DFT results

ilmenite TiFeO3, +3% biaxial strain in the (0001) plane
functional: DFT (PBE)
lattice constant a: 5.243 Å
cell length c: 13.67 Å
crystal density: 4.643 g/cm³
average distance from each atom to its closest neighbor: 1.965 Å
min. Ti–1NN distance: 1.934 Å
first-shell Ti bond distance (max.): 2.115 Å
measured: unstrained TiFeO3 (ilmenite, R-3): a = 5.093, c = 14.055 Å, density 4.7 g/cm³

VMoN2 in P3m1, on the lattice of NbMoN2
functional: AM05
calculated electronic band gap: 0.00 eV